Within PET-OMat-S (machine-learned potential), BaCuAg2In (I4mm) (remark: doubtful: the cell and its end members may not have kept one structure) is found to have an excess enthalpy over a mechanical mixture of I4mm BaAg3In and I4mm BaCu3In of 10.17 meV per atom.